compound  space group  system  theory  remark  direct nonradiative multiphonon electron capture cross section at room temperature, initial charge state +3 [cm²]
monoclinic hafnium dioxide  P21/c  carbon in an interstitial position (C_i), net spin moment: 1 μB for charge +3, 0 μB for charge +2, metastable defect configuration for charge +2  r2SCAN + one-dimensional multiphonon theory with HSE06 coupling  one charge is never the lowest (negative U); other routes probably dominate; such values missed their lab check badly, and real capture can be far faster  3.8e-16